Crystal; System; Theory; Remark; Result
amorphous InGaZnO4 of low density (5.53 g/cm³); "Ga atom (with a share of the trapped electrons; neighbours O at 1.86, 1.87 and 1.94 Å; nearest metal In at 2.76 Å; 1.69 Å from the defect) at an O vacancy (charge 0; the missing O was bonded to 2 In and 2 Ga; nearest metals Ga at 1.7 Å, In at 1.8 Å, In at 2.4 Å, Ga at 2.5 Å and In at 3.3 Å)"; HSE06 on r2SCAN geometries; "such values missed their lab check; a learned potential made the glass"; "quadrupole interaction constant C_Q of the ⁷¹Ga nucleus -15.8 MHz; asymmetry ηQ of the quadrupole coupling tensor 0.63"
amorphous In-Ga-Zn oxide (In:Ga:Zn = 1:3:2); "Ga atom (bonded to 4 O; 3.46 Å from the defect) at interstitial H (charge +1; as a hydroxyl; nearest metals Ga at 2.4 Å, Ga at 2.5 Å, Ga at 2.5 Å, Ga at 2.7 Å and In at 3.2 Å)"; r²SCAN; "such values missed their lab check; a learned potential made the glass"; "quadrupole interaction constant C_Q of the ⁷¹Ga nucleus 15.1 MHz; asymmetry ηQ of the quadrupole coupling tensor 0.14"
amorphous In-Ga mixed oxide with a molar In-to-Ga ratio of 1:1; "Ga atom (bonded to 4 O; 3.78 Å from the defect) at an O vacancy (charge 0; the missing O was bonded to 1 In and 2 Ga; nearest metals Ga at 1.5 Å, Ga at 1.6 Å, In at 2.3 Å, In at 3.5 Å and Ga at 3.6 Å)"; HSE06 on r2SCAN geometries; "such values missed their lab check; a learned potential made the glass; includes a lasting rearrangement of the glass"; quadrupole interaction constant C_Q of the ⁷¹Ga nucleus 26.0 MHz
amorphous Ga-Zn oxide (Ga:Zn = 2:1); "Ga atom (bonded to 5 O; to 4 O without the defect; 2.52 Å from the defect) at interstitial H (charge -1; as a hydroxyl; nearest metals Ga at 2.5 Å, Ga at 2.5 Å, Zn at 2.6 Å, Zn at 2.7 Å and Ga at 3.1 Å)"; LAK on r2SCAN geometries; "such values missed their lab check; a learned potential made the glass; metals trap two of the electrons, and in HSE06 such forms are almost never as stable as charge +1; includes a lasting rearrangement of the glass"; quadrupole interaction constant C_Q of the ⁷¹Ga nucleus 24.2 MHz
amorphous In-Ga-Zn oxide (In:Ga:Zn = 3:2:1); "Ga atom (bonded to 5 O; 3.50 Å from the defect) at an O vacancy (charge 0; the missing O was bonded to 2 In and 2 Ga; nearest metals In at 1.9 Å, Ga at 2.2 Å, In at 2.3 Å, Ga at 2.4 Å and In at 2.9 Å)"; HSE06 on r2SCAN geometries; "such values missed their lab check; a learned potential made the glass"; quadrupole interaction constant C_Q of the ⁷¹Ga nucleus 17.1 MHz
amorphous mixed oxide of indium, gallium and zinc in the atomic proportions 2:3:1; "Ga atom (neighbours O at 1.95, 1.97, 1.97, 1.98, 2.02 and 2.07 Å; nearest metal Ga at 2.84 Å; 3.64 Å from the defect) at an O vacancy (charge +2; the missing O was bonded to 1 In and 2 Ga; nearest metals In at 2.1 Å, Ga at 2.3 Å, Ga at 2.5 Å, Ga at 2.6 Å and Ga at 3.5 Å)"; LAK on r2SCAN geometries; "such values missed their lab check; a learned potential made the glass; the sign means little, as η is near 1"; "quadrupole interaction constant C_Q of the ⁷¹Ga nucleus -6.2 MHz; asymmetry ηQ of the quadrupole coupling tensor 0.85"
amorphous Ga2O3; Ga atom (bonded to 5 O at 1.84 to 2.28 Å), defect-free, quenched sample 1; r2SCAN with semicore states; "such values missed their lab check; a learned potential made the glass; the sign means little, as η is near 1"; quadrupole interaction constant C_Q of the ⁷¹Ga nucleus -23.3 MHz
amorphous In-Ga mixed oxide with a molar In-to-Ga ratio of 3:1; "Ga atom (neighbours O at 1.80, 1.85, 1.88 and 1.89 Å; nearest metal In at 2.96 Å; 2.99 Å from the defect) at an O vacancy (charge +2; the missing O was bonded to 2 In and 1 Ga; nearest metals In at 2.4 Å, In at 2.5 Å, Ga at 3.0 Å, In at 3.2 Å and Ga at 3.4 Å)"; LAK on r2SCAN geometries; "such values missed their lab check; a learned potential made the glass"; "quadrupole interaction constant C_Q of the ⁷¹Ga nucleus 28.8 MHz; asymmetry ηQ of the quadrupole coupling tensor 0.49"
amorphous Ga-Zn oxide (Ga:Zn = 1:1); "Ga atom (bonded to 4 O; 2.48 Å from the defect) at interstitial H (charge -1; as a hydroxyl; nearest metals Ga at 2.5 Å, Ga at 2.5 Å, Zn at 2.5 Å, Zn at 2.6 Å and Zn at 2.8 Å)"; HSE06 on r2SCAN geometries; "such values missed their lab check; a learned potential made the glass; metals trap two of the electrons, and in HSE06 such forms are almost never as stable as charge +1"; quadrupole interaction constant C_Q of the ⁷¹Ga nucleus -19.3 MHz
amorphous In-Ga-Zn oxide (In:Ga:Zn = 4:1:1); Ga atom (bonded to 4 O at 1.83 to 1.88 Å), defect-free, quenched sample 2; LAK on r2SCAN geometries; "such values missed their lab check; a learned potential made the glass"; quadrupole interaction constant C_Q of the ⁷¹Ga nucleus 11.3 MHz
amorphous mixed oxide of indium, gallium and zinc in the atomic proportions 3:1:1; "Ga atom (bonded to 5 O; 2.34 Å from the defect) at an O vacancy holding two H (charge +2; as one H on metal and a hydroxyl; the missing O was bonded to 1 In and 3 Zn; nearest metals In at 2.0 Å, Zn at 2.1 Å, Zn at 2.3 Å, Zn at 2.8 Å and Zn at 3.1 Å)"; LAK on r2SCAN geometries; "such values missed their lab check; a learned potential made the glass"; quadrupole interaction constant C_Q of the ⁷¹Ga nucleus 13.4 MHz
amorphous In-Ga-Zn oxide (In:Ga:Zn = 2:1:1); "Ga atom (bonded to 4 O; 2.61 Å from the defect) at an O vacancy holding two H (charge 0; as two H on metals; the missing O was bonded to 2 Ga and 1 Zn; nearest metals Ga at 1.9 Å, Zn at 1.9 Å, Ga at 2.2 Å, Ga at 2.8 Å and In at 3.6 Å)"; HSE06 on r2SCAN geometries; "such values missed their lab check; a learned potential made the glass; includes a lasting rearrangement of the glass; the sign means little, as η is near 1"; quadrupole interaction constant C_Q of the ⁷¹Ga nucleus 16.3 MHz